Calculated properties

Task: estimate the HSE06 (partly with r2SCAN force constants) + T-matrix and Boltzmann transport result for an arsenic atom occupying a gallium lattice site (AsGa) in wurtzite gallium mononitride (P6₃mc, #186) (direction-averaged, q = +2, n_def = 1e20 cm⁻³, carrier-phonon scattering not included) (remark: the same calculation in r2SCAN missed its lab check on dopants that give free carriers; the defect's scattering is probably a little low).
Answer: κ_ph at T = 200 K 294 W m⁻¹ K⁻¹, κ_ph at T = 400 K 129 W m⁻¹ K⁻¹ and κ_ph at T = 600 K 84.9 W m⁻¹ K⁻¹

Q: What does B3LYP-D4/C-PCM give for the third transition state in the aqueous cleavage of the Si-Ge bond of Si(OSiH3)(GeH3)2-GeH3 (a cluster model of SiGe under its native oxide) by OH⁻ (3 further explicit waters, etchant at 1 mol/L, associative path; at this point: H transfer)?
A: The r(Si–Ge_leaving) is 4.049 angstrom and the absolute value of the imaginary frequency is 1346 cm⁻¹.

Q: What does r²SCAN give for an O atom (bonded to 2 In and 1 Ga; 3.85 Å from the defect) at an O vacancy holding one H (charge +1; as H on metal; the missing O was bonded to 2 Ga and 1 Zn; nearest metals Zn at 2.0 Å, Ga at 2.5 Å, Ga at 3.3 Å, In at 3.6 Å and In at 3.7 Å) in a-InGaZnO₄ at a low density of 4.75 g/cm³ (remark: such values missed their lab check; a learned potential made the glass; includes a lasting rearrangement of the glass)?
A: The C_Q (e²qQ/h) of ¹⁷O is 4.57 MHz and the asymmetry parameter η of the electric field gradient tensor is 0.29.

Q: What does GGA-PBEsol give for HfO₂ (Pca2₁) doped with Ce at 6.25% of the cation sublattice (coherently strained (001) film, 0% biaxial, disorder represented by one Hf₃₀Ce₂O₆₄ quasirandom cell, single ferroelectric domain, 1-axis long, 3-axis parallel to the fluorite-referenced polarization) (remark: not checked against measurements)?
A: The stiffness tensor element c44 is 88 GPa, the stiffness tensor element c55 is 86 GPa and the stiffness tensor element c66 is 125 GPa.

Task: estimate the r2SCAN ΔSCF result for an O atom (neighbours Zn at 1.91 Å (which has 4 O), Zn at 1.92 Å (4 O), Zn at 2.02 Å (4 O), Zn at 2.16 Å (4 O); 2.51 Å from the defect) at an O vacancy holding two H (charge 0; as two H on metals; the missing O was bonded to 1 Ga and 3 Zn; nearest metals Ga at 1.9 Å, Zn at 2.0 Å, Zn at 2.0 Å, Zn at 2.3 Å and Ga at 3.4 Å) in amorphous multicomponent oxide with In, Ga and Zn cations in a mole ratio of 1:3:6 (remark: not checked against measurements; a learned potential made the glass).
Answer: E_B(O 1s) − ⟨E_B(O 1s, defect-free film)⟩ -0.58 eV

Task: estimate the r2SCAN on r2SCAN+rVV10 geometries result for a surface O atom (bonded to 2 Hf, and to Mo of the adsorbate; 0.5 Å below the adsorbate-free surface's top heavy atom) beside intact adsorbed MoOCl4 on hydroxylated monoclinic HfO2(-111), with 2.3 terminal OH and 2.3 bridging OH per nm² (coverage 0.76 per nm²) (remark: partly dissociated, with a bond stretched by over 18%; a bond of the surface opens).
Answer: O Bader charge (ground state) -1.08 e and q_Bader(O) with the core hole (hole charge included) -0.74 e

Task: estimate the r2SCAN+rVV10 result for AlMe2Cl adsorbed on bare Ag(111) (coverage 0.87 per nm², intact) (remark: this method missed its lab check; counts from the monomer, though the vapour can be largely dimers).
Answer: E_slab+ads − E_slab − E_ads,free -1.05 eV

Task: estimate the r2SCAN+rVV10 on rev-vdW-DF2 geometries result for an ordered monolayer of the phosphonic acid C12H27O3P (R-PO(OH)2 → RPO3H* + ½ H2, R = dodecyl) on unmodified iridium (111) (remark: this kind of calculation missed its lab check).
Answer: coverage Γ of lowest E per molecule (tested at 3.93, 4.49 and 5.24) 3.93 molecules/nm²